DFT results

Compound & Symmetry & System & Functional & Lowest optical phonon at the zone centre (negative if imaginary) [cm⁻¹] \\
\hline
GdCuO$_{2}$ & P6$_{3}$/mmc, no. 194 & at p = 4.5 GPa & PET-OMat-S (machine-learned potential) & 40.92 \\
chalcopyrite AgGaS2 & I-42d & -1.5% biaxial strain in the (110) plane & PET-OMat-S (machine-learned potential) & 30.00 \\
La$_{2}$PtSi$_{3}$ & Imm2, no. 44 & - & PET-OMAD-S (machine-learned potential) & 84.80 \\
aluminum (Al) & P6/mmm, no. 191 & - & GAM & -118.7 \\